formula & space group & case & functional & result \\
\hline
SrNi4Ga2 & I4/mcm & (101) surface, 7.9 Å film & r2SCAN+rVV10 & specific surface energy 1.55 J m⁻² \\
C5 Ge1 Si5 Sn1 & Pm & Sb on the Sn site, 1 in 4 & DFT-PBEsol & substitution energy E$_{sub}$ 1.08 eV \\
α-cristobalite BeF2 & P41212 & (001) surface, 9.9 Å film & DFT (LDA) & VBM depth below vacuum 9.68 eV \\
Pd2 Pt6 Ru1 & Immm & - & DFT-PBEsol & spin polarisation of the electronic states near the Fermi level -0.12 % \\